- tetragonal Ir-Rh-Co compound Ir₂Rh₉Co (#123): PBEsol (remark: not the ground state) density of electronic states g(E) within roughly 0.4 eV on either side of the Fermi level 1.297 states/eV per atom, spin polarisation in the vicinity of the Fermi level -0.88 %, maximum local spin moment 1.564 Bohr magnetons
- monoclinic Bi₂Ge₂O₇ (110) surface (#12), film 17.0 angstroms in thickness: HSE06 calculated energy band gap 3.43 eV
- Ca2LaCu (P4mm), (110) surface, 10.2 Å film: r2SCAN E_surf 0.61 J/m²
- tetragonal titanium tantalum niobium carbide (Ti₂TaNbC₄) (#139): r2SCAN+rVV10+SOC density of electronic states g(E) within roughly 0.4 eV on either side of the Fermi level 0.283 states/eV per atom
- tetragonal magnesium zinc sulfide (MgZnS₂) (#115), Ga_Zn, site fraction 1/8: DD-r2SCANH calculated largest gap near EF 2.786 eV, calculated energy separation between the highest filled and lowest empty states 1.135 eV, total spin magnetic moment of the cell 1 Bohr magnetons, maximum local spin moment 0.287 Bohr magnetons
- rhombohedral francium lutetium selenide (FrLuSe₂) (#166), (112̄0)-oriented surface, film 4.1 angstroms in thickness: HSE12s EA 2.12 eV
- monoclinic Ti-Ta-W compound TiTa₂W₈ (#12): MACE-MPA-0 (machine-learned potential) B0 314 GPa
- rhombohedral Fe-Co-Ni compound FeCo₄Ni₃ (#160): GAM density of electronic states g(E) within roughly 0.2 eV on either side of the Fermi level 1.061 states/eV per atom, spin polarisation in the vicinity of the Fermi level -74.87 %, maximum local spin moment 2.719 Bohr magnetons
- BaCaPt2Ga2 (P-3m1), Mg substituting for Ca, 1 in 4: r2SCAN+rVV10 (remark: doubtful: it includes the strain energy of another functional's geometry) substitutional energy 0.60 eV
- corundum-type Mg₄Ta₂O₉: HSE06 calculated energy band gap 5.97 eV
- Ta5Se2 (I4/mmm): rev-vdW-DF2 cell volume per atom 18.8 Å^3/atom
- orthorhombic IrSbS (100) surface (#29), film 6.0 angstroms in thickness: r2SCAN E_surf 1.16 J/m²